{"compound": "bare tetragonal SrTiO3(001), SrO-ended", "system": "ordered monolayer of the amine C10H6F17N (R-NH2 → RNH2*, R = 1H,1H,2H,2H-perfluorodecyl), grafting density 2.2 molecules/nm², 2 per simulation cell", "method": "BEEF-vdW on rev-vdW-DF2 geometries", "remark": "this kind of calculation missed its lab check; such changes were mostly too negative", "work function change upon coating (vacuum level shift, no band bending) [eV]": -0.26}
{"compound": "non-crystalline In-Zn oxide of metal composition In:Zn = 1:1", "system": "In atom (bonded to 5 O; 3.65 Å from the defect) at an O vacancy (charge +2; the missing O was bonded to 2 In and 2 Zn; nearest metals In at 2.2 Å, Zn at 2.3 Å, Zn at 2.5 Å, In at 2.7 Å and Zn at 2.9 Å)", "method": "HSE06 on r²SCAN geometries", "remark": "such values missed their lab check, which had only other elements; a learned potential made the glass; includes a lasting rearrangement of the glass", "¹¹⁵In quadrupolar coupling constant C_Q [MHz]": 364}
{"compound": "single Bi adatom on the Ta(100) surface", "method": "transition-state theory on RPBE with r²SCAN+rVV10's prefactor", "remark": "the same calculation in r2SCAN+rVV10 missed its lab check on barriers", "k_hop per path along the easiest direction (T = 25 °C) [s⁻¹]": 2.8e-13, "k_hop per path along the easiest direction (T = 100 °C) [s⁻¹]": 3.1e-08, "k_hop per path along the easiest direction (T = 250 °C) [s⁻¹]": 0.017, "k_hop per path along the easiest direction (T = 400 °C) [s⁻¹]": 26}
{"compound": "interstitial O near the Al2O3/As-terminated In0.5Ga0.5As(001) interface", "system": "8.6 Å into the In0.5Ga0.5As from interface 1, the upper As-terminated (001) face of In0.5Ga0.5As against Al2O3, bonded to 1 As + 1 Ga at charge 0, bonded to 2 Ga + 2 In at charge -2, Fermi level at the VBM of In0.5Ga0.5As, against O2 molecules", "method": "HISS", "remark": "one site in one model; not checked against measurements", "formation energy, charge state 0 [eV]": -1.22}
{"compound": "pristine copper (111) substrate", "system": "Cl atom (in BCl2; bonded to B) of the adsorbed product of the step BCl3 → BCl2* + Cl*, adsorption density 1.14 nm⁻²", "method": "r²SCAN ΔSCF on r²SCAN+rVV10 geometries", "remark": "not checked against measurements; the product may have lower forms", "ΔBE(Cl 2p3/2) vs. Cl bonded to B in BCl3(g) (adsorbate-free surface work function Φ added) [eV]": -3.03, "Cl 2p3/2 BE shift, initial-state part (adsorbate-free surface WF added, reference: Cl bonded to B in gas-phase BCl3) [eV]": 0.09, "Cl 2p3/2 BE shift due to final-state effects, referenced to Cl bound to B in BCl3 vapor (WF of the adsorbate-free surface added to the BE) [eV]": -3.12}
{"compound": "amorphous oxide with a metal composition of In:Ga:Zn = 1:4:1", "system": "H atom (of a hydroxyl; nearest O at 0.981 and 1.96 Å; its O has Ga at 1.84 Å (which has 4 O), Zn at 2.05 Å (4 O)) at interstitial H (charge +1; as a hydroxyl; nearest metals Ga at 2.4 Å, Zn at 2.5 Å, Ga at 3.1 Å, Ga at 3.2 Å and Ga at 3.3 Å)", "method": "HSE06 on r²SCAN geometries", "remark": "such values missed their lab check, which had only other elements; a learned potential made the glass; includes a lasting rearrangement of the glass", "C_Q(²H) [MHz]": 0.247, "ηQ": 0.10}
{"compound": "In2O3:Nb (Ia-3, [Nb] = 9.5×10²⁰ cm⁻³, 3.12% of In sites)", "system": "periodic supercell, dopant charge state q = 0, site next to 6 O, undoped r2SCAN cell parameters, site point group 2, SOC not included", "method": "HSE06 on r²SCAN geometries", "remark": "this method missed its lab check; another form is close in energy, and other methods may prefer it", "εF − εv [eV]": 4.131, "blue shift of the absorption edge [eV]": 1.571, "optical effective mass of electrons m*_opt [m₀]": 0.527, "unscreened Drude plasma energy [eV]": 2.23}
{"compound": "CH3I adsorbed on Sc/Si-terminated ScSi(010) (axes c < a < b)", "method": "rev-vdW-DF2", "remark": "this method missed its lab check on binding energies", "G_ads (harmonic), 10 Pa, 200 °C [eV]": 0.17, "G_ads (harmonic), 10 Pa, 300 °C [eV]": 0.38, "G_ads (harmonic), 10 Pa, 400 °C [eV]": 0.60}
{"compound": "gas-phase ion-pair formation e⁻ + NbF5(OMe2) → NbF5⁻ + Me2O⁺ + e⁻", "method": "ωB97M-V//ωB97X-D3(BJ)", "remark": "not checked against measurements", "0 K thermochemical limit for the reaction [eV]": 8.79}
{"compound": "Cr solute at the (10-11)[1-210] symmetrical tilt grain boundary in hcp Ru", "system": "most energetically favourable site, 1 impurity atom per 0.66 nm²", "method": "r²SCAN", "nearest Ru neighbour distance from the Cr solute [Å]": 2.47, "net atomic charge of the Cr solute (Bader) [e]": 0.83, "local magnetic moment of the Cr solute from Hirshfeld analysis [Bohr magnetons]": 1.45, "Cr solute Voronoi volume [Å³]": 12.7}
{"compound": "Hf0.5Zr0.5O2, polar orthorhombic phase (Pca21)", "system": "(101) layer under equibiaxial strain of +2%, one Hf16Zr16O64 special quasi-random cell, domain-wall-free switching with interchange of spacer and polar sublayers", "method": "r²SCAN+rVV10", "average anion displacement relative to the cations [Å]": 0.532, "average effective charge carried by an anion during switching [e]": -1.93}
{"compound": "α-Al2O3(0001) surface without adsorbates", "system": "band of the rock of CH3 bonded to Si (mixed with the antisymmetric Si-C stretch of CH3 bonded to Si; the 2nd highest in wavenumber of 4 such; one mode per cell) at the reacting site after the step SiMe3Cl → SiMe3* + Cl*, supercell cross-section 1.4 nm²", "method": "rev-vdW-DF2", "remark": "such values missed their lab check in r2SCAN+rVV10; other bonds also changed, which the equation doesn't show; the product may have lower forms", "harmonic vibrational wavenumber ν̃ [cm^-1]": 779}
{"compound": "Zn2SnO4 (P4122) with Mo at 6.25% of the Sn positions and a dopant density of 7.7×10^20 cm^-3", "system": "periodic neutral impurities, r2SCAN lattice of the undoped host, spin-orbit coupling neglected", "method": "r²SCAN", "remark": "not checked against measurements", "magnetic moment per impurity atom [Bohr magnetons]": 2, "site-projected magnetic moment of Mo [Bohr magnetons]": 1.68, "magnetic moment on the neighbours of Mo [Bohr magnetons]": 0.08}
{"compound": "non-crystalline Ga-Zn oxide of metal composition Ga:Zn = 1:1", "system": "O atom (neighbours Ga at 1.84 Å (which has 4 O), Zn at 1.87 Å (3 O), Zn at 1.91 Å (4 O); 3.13 Å from the defect) at an O vacancy holding one H (charge +1; as H on metal; the missing O was bonded to 1 Ga and 2 Zn; nearest metals Ga at 1.7 Å, Zn at 2.0 Å, Zn at 2.2 Å, Zn at 2.9 Å and Zn at 3.8 Å)", "method": "LAK on r²SCAN geometries", "remark": "such values missed their lab check; a learned potential made the glass", "oxygen-17 quadrupolar coupling C_Q [MHz]": 4.72, "ηQ": 0.86}
{"compound": "non-crystalline In-Ga oxide of metal composition In:Ga = 2:1", "system": "O atom (bonded to 2 In and 1 Ga; 3.56 Å from the defect) at interstitial H (charge -1; as H on metal; nearest metals In at 1.8 Å, In at 2.0 Å, In at 3.0 Å, In at 3.4 Å and Ga at 3.5 Å)", "method": "LAK on r²SCAN geometries", "remark": "such values missed their lab check; a learned potential made the glass; usually not the lowest form at this charge; includes a lasting rearrangement of the glass", "oxygen-17 quadrupolar coupling C_Q [MHz]": 4.82}
{"compound": "rutile TiO2 with 4 Ti replaced by Sb, plus 1 Ti vacancy, per 16 formula units", "system": "most stable configuration found, cell and ions fully relaxed, C2/m symmetry", "method": "DD-PBE0 on r²SCAN+rVV10 geometries", "remark": "not checked against measurements; the rutile cell can't hold a distortion that may lower it", "calculated E_gap [eV]": 3.5}
{"compound": "vapor-phase conversion of In(CH3)3 to In(CH3CH(CH3)O)(CH3)2 by protonolysis with CH3CH(CH3)OH (byproduct CH4)", "method": "transition-state theory with Eckart tunneling on PW6B95-D3(BJ)//ωB97X-D3(BJ)", "remark": "the same calculation in ωB97M-V missed its lab check on rates", "base-10 logarithm of the limiting high-pressure rate constant k∞ in cm³ molecule⁻¹ s⁻¹ at 100 °C": -20.0, "base-10 logarithm of the limiting high-pressure rate constant k∞ in cm³ molecule⁻¹ s⁻¹ at 200 °C": -19.1, "base-10 logarithm of the limiting high-pressure rate constant k∞ in cm³ molecule⁻¹ s⁻¹ at 300 °C": -18.5, "base-10 logarithm of the limiting high-pressure rate constant k∞ in cm³ molecule⁻¹ s⁻¹ at 400 °C": -18.1}
{"compound": "non-crystalline In-Zn oxide of metal composition In:Zn = 2:1", "system": "In atom (bonded to 5 O at 2.03 to 2.64 Å), pristine, quenched model 6", "method": "r²SCAN with semicore states", "remark": "such values missed their lab check, which had only other elements; a learned potential made the glass", "¹¹⁵In quadrupolar coupling constant C_Q [MHz]": -151}
{"compound": "gaseous Ir(CH3N(CH3)NH)Cl2", "method": "ωB97X-D3(BJ)", "permanent electric dipole moment (μ) [D]": 8.09}
{"compound": "amorphous Ga-Zn oxide (Ga:Zn = 1:2)", "system": "O atom (bonded to 1 Ga and 2 Zn; 3.87 Å from the defect) at an O vacancy holding one H (charge -1; as H on metal; the missing O was bonded to 1 Ga and 2 Zn; nearest metals Zn at 1.4 Å, Ga at 1.6 Å, Zn at 2.3 Å, Zn at 3.2 Å and Zn at 3.3 Å)", "method": "HSE06 on r²SCAN geometries", "remark": "such values missed their lab check; a learned potential made the glass; metals trap two of the electrons, and in HSE06 such forms are almost never as stable as charge +1", "oxygen-17 quadrupolar coupling C_Q [MHz]": 5.23}
{"compound": "gaseous InCl(NMe2)2", "system": "name: chlorobis(dimethylamido)indium", "method": "binary-encounter-Bethe (BEB) theory on G0W0 levels//ωB97X-D3(BJ)", "remark": "not checked against measurements", "10 eV total electron ionisation (EI) cross-section [Å²]": 0.529, "12 eV total electron ionisation (EI) cross-section [Å²]": 1.48, "15 eV total electron ionisation (EI) cross-section [Å²]": 4.01, "20 eV total electron ionisation (EI) cross-section [Å²]": 9.41, "30 eV total electron ionisation (EI) cross-section [Å²]": 17.1, "50 eV total electron ionisation (EI) cross-section [Å²]": 23.6}
{"compound": "the reaction SiCl2F* → SiClF* + Cl* on Si-terminated ZrSi2(021) (axes c < a < b)", "method": "harmonic transition-state theory on rev-vdW-DF2", "remark": "this method missed its lab check on barriers; the saddle has no imaginary mode on a rigid slab; the barrier may be too low, as DFT didn't follow the whole path", "log10 of the forward rate coefficient in s⁻¹ at 200 °C": 8.4, "log10 of the forward rate coefficient in s⁻¹ at 300 °C": 9.1, "log10 of the forward rate coefficient in s⁻¹ at 400 °C": 9.5, "log10(k_rev/s⁻¹) at 300 °C, per site at unit coverages": 3.4}
{"compound": "(0001) surface of β-Si3N4 with 6.0 NH2 nm⁻² and 6.0 NH nm⁻²", "system": "etch step (*N)2(*NH)SiF + HCl(g) → (*N)(*NH)SiClF + *NH (HCl breaking the Si-N back bond (to *N)), 1.50 nm^2 surface supercell", "method": "rev-vdW-DF2//r²SCAN+rVV10", "remark": "not checked against measurements", "reaction energy from the separated reactants to the product [eV]": 1.25, "E_rxn at the lowest-energy site found, separated reactants → product [eV]": 0.56}
{"compound": "GaF3(01-12) with one added GaF3 unit", "system": "reaction GaI* + F* + HI(g) → GaI2* + HF(g) at the added Ga atom (originally bonded to 6 F), 2.01 nm^2 surface supercell", "method": "HSE06-D3(BJ)//r²SCAN+rVV10", "remark": "not checked against measurements", "ΔE of ligand uptake [eV]": -0.57}
{"compound": "thermal ALD of TiN on N/Ti-terminated TiN(100) from Ti(N(CH3)2)2Cl2, then NH3", "system": "doses: 10 Pa for 2 s then 100 Pa for 10 s, with 5 s purges", "method": "a mean-field microkinetic model on r²SCAN+rVV10//rev-vdW-DF2 (worse than guessing on published processes)", "remark": "this model missed its lab check; the model lacks some of a nitride's states, so a lack of growth may be false; growth from the precursor alone may be false; the model has no sink for the precursor's carbon, so any that stays limits growth; no growth of TiN; that may be false, as this functional puts deposition too far uphill", "net GPC (N, 400 °C) [atoms/nm²]": 0.048, "net GPC (Ti, 400 °C) [atoms/nm²]": 0.048}
{"compound": "a single Pt adatom on monolayer MoTe2", "method": "transition-state theory on rev-vdW-DF2 with r²SCAN+rVV10's prefactor", "remark": "the same calculation in r2SCAN+rVV10 missed its lab check on barriers", "k_hop per path along the easiest direction (T = 25 °C) [s⁻¹]": 290, "k_hop per path along the easiest direction (T = 100 °C) [s⁻¹]": 32000, "k_hop per path along the easiest direction (T = 250 °C) [s⁻¹]": 6.7e+06, "k_hop per path along the easiest direction (T = 400 °C) [s⁻¹]": 1.3e+08}
{"compound": "HfF4(100) with one added HfF4 unit", "system": "reaction Hf* + 4 F* + 3 SiI4(g) → HfFI3(g) + 3 SiFI3(g) at the added Hf atom (originally bonded to 6 F), 1.52 nm^2 surface supercell", "method": "rev-vdW-DF2//r²SCAN+rVV10", "remark": "r2SCAN+rVV10 missed its lab check on which materials etch", "overall reaction energy, normalized per atom removed [eV]": 0.97}
{"compound": "ordered Sc0.125Al0.875N", "space_group": "#8", "system": "point defect Ag_Al, atomically ordered alloy, substitution at the 2a Wyckoff site, 4 neighbouring N atoms, average site–N distance 1.91 Å, atoms exchanged with the pure elements", "method": "HSE06", "remark": "not checked against measurements", "defect formation energy of the -1 charge state for EF at the valence band edge [eV]": 9.64, "defect formation energy of the -2 charge state for EF at the valence band edge [eV]": 11.89}
{"compound": "Mo", "space_group": "#229", "system": "ordered alloy with zinc at a site fraction x = 1/16 on the molybdenum sublattice, charge-neutral Mo15Zn cell with Pm-3m symmetry, uniaxial tensile loading along [100], all other stress components relaxed to zero", "method": "r²SCAN", "true stress at 15% elongation [GPa]": 24.8}
{"compound": "a shorted capacitor of wurtzite Al0.86Sc0.14N (0001) between MoSi2(110) electrodes", "system": "8 cation planes thick, ordered alloy with zigzag chains of the rarer cation, tetragonal MoSi2 strained to fit the film, abrupt single-domain model, planes counted from the interface that the polarization points away from", "method": "r²SCAN+rVV10", "remark": "not checked against measurements; the electrode is strained by up to 7.5%; an electrode reconstructed", "DOS at the Fermi level in cation layer 1 [per eV per cation]": 0.013, "DOS at the Fermi level in cation layer 2 [per eV per cation]": 0.0013, "DOS at the Fermi level in cation layer 3 [per eV per cation]": 0.00013, "DOS at the Fermi level in cation layer 4 [per eV per cation]": 3.6e-05, "DOS at the Fermi level in cation layer 5 [per eV per cation]": 0.00017, "DOS at the Fermi level in cation layer 6 [per eV per cation]": 0.00077}
{"compound": "zinc-blende GaAs", "system": "point defect Fe_i, N↑ − N↓ equivalent to 4 μB at q = +2 and 3 μB at q = +1, higher-lying local minimum at q = +2", "method": "HISS", "remark": "such barriers missed their lab check, and real ones can be far lower", "ΔEb for hole capture, q = +1 (classical, from potential energy curves along the configuration coordinate) [eV]": 0.00, "Marcus hole-capture barrier, q = +1 [eV]": 0.00}
{"compound": "monoclinic HfO2", "space_group": "#14", "system": "C_O–Li_i pair, charge 0, spin 1/2, on the O site with 4 Hf at a mean 2.20 Å, about C1 symmetry, nucleus: O with 3 Hf at 2.04 to 2.15 Å, 2.9 Å from the atom with the most spin", "method": "DD-PBE0 on HSE06 geometries", "isotropic hyperfine interaction with the oxygen-17 nucleus [MHz]": -9.34, "electron–nuclear dipolar coupling constant T for ¹⁷O (A∥ = A_iso + 2T) [MHz]": -4.71, "net spin within the atom's Voronoi cell [electrons]": 0.031}